{"formula": "Cu at the symmetric Σ17 [001] tilt grain boundary with (530) boundary plane in bcc Mo", "case": "one solute atom per 0.87 nm²", "xc": "RPBE", "remark": "the same calculation in r2SCAN missed its lab check", "segregation energy at the preferred site with respect to the substitutional position in bulk Mo (negative = exothermic) [eV]": -0.77}
{"formula": "F at the Mo(110)/TiN(111) coincidence interface with N-terminated TiN", "case": "most stable interstitial site, one solute atom per 0.98 nm², matched at 14:13 surface cells, rotated by 0.8°, TiN strained by 0.2% and -2.7%", "xc": "r2SCAN", "remark": "not checked against measurements; an idealized interface, with no sites tried inside the TiN", "energy change on moving the solute from a substitutional site in bulk Mo to the segregation site [eV]": -1.87}